First-principles data

r²SCAN run on Ta₂Nb₁₀RuAu₃ (Pmmm) finished: quadrupole coupling size (Ru) = 5.36 MHz, highest NQR line (Ru) = 1.60 MHz
r²SCAN run on Ga₃Al₂ (Fdd2) finished: states at the Fermi level = 0.36 per eV per atom
r²SCAN run on monoclinic lithium metatitanate finished: mean electron mass = 2.30 electron masses
r²SCAN run on FeNi (Cm) finished: mean Bader basin volume (Fe) = 10.9 Å³, mean Bader basin volume (Ni) = 11.6 Å³
r²SCAN+U shifted to the HSE06 gap run on trititanium pentoxide (Cmc2₁) finished: calculated onset above band gap = 0.24 eV, onset of direct absorption at 10 per μm = 1.94 eV, direct absorption at 589 nm = 29 per μm, efficiency of an ideal solar cell 0.5 μm thick by direct absorption = 24.7 %
r²SCAN run on YFe2BC (Cmcm) finished: plasma frequency = 2.52 eV, rms Fermi velocity = 3.23 ×10⁵ m/s, resistivity times mean free path = 27.1 ×10⁻¹⁶ Ω m², lowest plasma frequency = 1.36 eV, highest plasma frequency = 2.95 eV, resistivity times mean free path along best axis = 20.4 ×10⁻¹⁶ Ω m²
r²SCAN run on FePdAu2 (P4/mmm) finished: mean interband ε2 from 800 to 2500 nm = 39
r²SCAN+U run on BaSmFe2O5 (P4/mmm) finished: mean Bader basin volume (Ba) = 21.8 Å³, mean Bader basin volume (Sm) = 14.5 Å³, mean Bader basin volume (Fe) = 9.4 Å³, mean Bader basin volume (O) = 12.6 Å³